Cs₂KAs (No. 216) by r2SCAN → shear modulus 6 GPa, Young's modulus 15 GPa
MnAl₃PS₄ (No. 156) by r2SCAN+rVV10, by a search for non-collinear orders → net moment with spins free to turn 0.00 μB per formula unit
LaCuO3 (Pm-3m), (221) surface by r2SCAN → surface energy 1.5 J/m²
Y₃Rh₂Sb₃(011̄8) slab (No. 166) by r2SCAN → work function 3.9 eV
Sr₂ScO₃Cl(100) slab (No. 12) by r2SCAN+rVV10 → surface energy 0.4 J/m²
MoGaB (Cmmm) by r2SCAN → density 7.43 g/cm³, cohesive energy 5.18 eV/atom, states at Fermi level 0.363 per eV per atom
Cu₂Co₃O₄ (No. 29) by r2SCAN+U → formation energy -1.0 eV per atom
VRu₂B (No. 194) by r2SCAN → volume 12 Å³ per atom